Compound, Case, Functional, Average length of the Ga–O bonds [Å], Average length of the Ga–C bonds [Å], Average length of the Ga–N bonds [Å], Shortest O···H contact between neighbouring molecules [Å], Intermolecular d_min(H···H) [Å], Shortest C···H contact between neighbouring molecules [Å]
solid Ga2(tBu)4(C2H6NO)2 (C2H6NO has SMILES CN(C)[O-]), "molecular crystal, space group P-1, 2 formula units per primitive cell", rev-vdW-DF2, 1.990, 2.044, 2.144, 2.52, 2.24, 2.91